First-principles data

Lu3 O12 W1 Y3 in R3, rhombohedral was studied in r²SCAN, where its ω_max(Γ) of the simulation cell equals 801.8 1/cm and its mixing enthalpy with respect to R-3 Y6WO12 and R-3 Lu6WO12 equals 1.866 meV per atom.